crystal; space group; case; functional; remark; result
m-ZrO2; -; Cl(O)–V(O), charge +2, spin 1/2, on the O site with 3 Zr at a mean 2.09 Å and the O site with 3 Zr at a mean 2.09 Å, about C1 symmetry, nucleus: Zr with 5 O at 2.02 to 2.14 Å and 1 Cl at 2.43 Å, 3.61 Å from the atom with the most spin; r²SCAN on HSE06 geometries; "hardly checked against measurements for such a metal; much of the isotropic part may be the PAW potential's error; the isotropic part is numerically unsure by about 3 MHz; the orbital term is left out, and may be large; the isotropic part lacks core polarization; in a test radical the isotropic part was over 25% off the all-electron value"; isotropic component of the ⁹¹Zr hyperfine tensor -5.35 MHz
rhombohedral LaAlO3; R-3c; Si(Al)–V(O), in its lowest form at each charge; DFT-r2SCAN; "rough, as the host's stress is far from linear; the pair may not be bound; the supercell may bias an open shell's anisotropy; not checked against measurements"; "dE_f/dε_∥ ((001) biaxial strain, tension positive, charge state +2, E_F = E_VBM) 81 meV/%; dE_f/dε for uniaxial stress ∥ [100] (ε > 0 in tension, q = +2, E_F = E_VBM, min. over orientations) -5 meV/%; maximum strain derivative of the defect formation energy over orientations, uniaxial tension along [100], charge state +2, Fermi level at the VBM 30 meV/%"
a-GaZnO (Ga:Zn = 1:1); -; mean spectrum of 8 random O atoms, defect-free, quenched sample 6, 1 eV broadening, energy scale calibrated to ZnO's measured peak; LAK with a full core hole on r²SCAN geometries; "such values missed their lab check; a learned potential made the glass"; "oxygen K-edge photoabsorption onset (defined by σ reaching 0.25 Mb) 532.40 eV; O K-edge XAS intensity-weighted average energy (IWAE, 528–548 eV) 538.62 eV; photon energy at the only peak of the oxygen K-edge X-ray absorption spectrum 535.1 eV"
amorphous multicomponent oxide with In, Ga and Zn cations in a mole ratio of 1:1:2; -; O atom (bonded to 2 In and 1 Ga at 1.88 to 2.10 Å), defect-free, quenched sample 8; r²SCAN with semicore states; "such values missed their lab check; a learned potential made the glass"; ¹⁷O C_Q 3.90 MHz
first intermediate in the aqueous cleavage of the Ti-N bond of Ti(OH)3-NH2 (a cluster model of the oxidised surface of a nitride of Ti) by HF2⁻; -; "3 further explicit waters, etchant at 1 mol/L, a path on which the metal first binds the new group; at this point: with the bond whole and a new group other than water on the metal"; B3LYP-D4/C-PCM; -; bond angle between the newly attached and departing groups 86 degrees
a single Rh adatom on Rh(111) with a quarter monolayer of S; -; -; DFT-PBEsol; the added element's arrangement is assumed; "shortest distance to an S atom at the transition state of the lowest-barrier hop 2.36 Å; adatom height at the transition state of the easiest hop, relative to the clean surface's outermost atom 0.37 Å; Bader charge at the transition state of the lowest-barrier hop 0.18 e; absolute Hirshfeld spin moment of the adatom at the saddle point of the easiest hop 0.00 μ_B"
NiSi; Pnma; vanadium incorporated on the Si sublattice; optB86b-vdW on r²SCAN geometries; -; magnetic moment on the V atom 1.35 μ_B
layered hexagonal phase of AlN containing magnesium at 8.33% and vanadium at 4.17% of the cation sites, constrained to stay flat; -; stress-free, one quasi-random Al42Mg4V2N48 cell; r²SCAN+rVV10; -; "effective coordination number of Al 4.7; mean bond length around Al 1.946 Å; effective coordination number of Mg 4.9; mean bond length around Mg 2.073 Å; effective coordination number of V 4.2; mean bond length around V 1.872 Å"
the reaction Ru(Me-amd)2(CO)2* → Ru(Me-amd)2(CO)* + CO* on Al-terminated RuAl(100) precovered with 2.5 CH3 per nm²; -; 1.61 nm² cell, Me-amd: N,N'-dimethylacetamidinate; harmonic transition-state theory on RPBE//rev-vdW-DF2; "the barrier may be far too high, as the path may not begin at the reactant's lowest pose; the saddle has no imaginary mode on a rigid slab; DFT didn't follow the whole path; may be too fast, as any rise to the separated fragments isn't counted"; "log10 of the rate constant of the forward reaction in s⁻¹ at 200 °C -3.4; log10 of the rate constant of the forward reaction in s⁻¹ at 300 °C -0.6; log10 of the rate constant of the forward reaction in s⁻¹ at 400 °C 1.3"
α-Al2O3; -; C(O)–Ga(Al), charge 0, spin 1, about C1 symmetry, nucleus: C with 1 Ga at 1.90 Å and 3 Al at 1.94 to 2.13 Å, part of the defect and with the most spin; DD-PBE0 on HSE06 geometries; -; "isotropic HFCC for ¹³C 25.2 MHz; dipolar ¹³C hyperfine coupling constant T (A∥ = a_iso + 2T) -35.1 MHz; atomic spin population (Voronoi partitioning) 1.443 electrons"
reaction Al(CH3CH(CH2)CH3)(EtCp)* → Al(CH3CH(CH2)CH3)* + (EtCp)* on Al-terminated Ni2Al3(10-11); -; -; r²SCAN+rVV10//rev-vdW-DF2; "this method puts whole depositions too far uphill; an adsorbate's ring lies on the surface, and has nearly left its metal"; energy of reaction with all species adsorbed separately -0.96 eV
zincblende BP; F-43m; Si(i) center, charge +2; PBEsol (partly with r²SCAN force constants) + T-matrix; "not checked against measurements; from a small supercell, whose images affect the defect strongly; the force constants are rough"; frequency of the lowest phonon-scattering resonance, sharp or broad, determined from scattering phase shifts 5.9 THz